Simulation summary

According to r2SCAN+U, cubic CrSrO3 has a magnetic moment of 0.00 μB/atom.
According to r2SCAN, YSn2 [Cmcm] has a volume of 26.4 Å³/atom.
At the r2SCAN level, Co3ScB [#221] (remark: the magnetic order is undecided) shows a magnetic moment of 0.22 μB/atom.
At the r2SCAN level, GaAgPt2 [#140] shows a density of 15.25 g/cm³, an energy above competing phases of 80 meV/atom, a cohesive energy of 4.62 eV/atom and a states at Fermi level of 0.20 per eV per atom.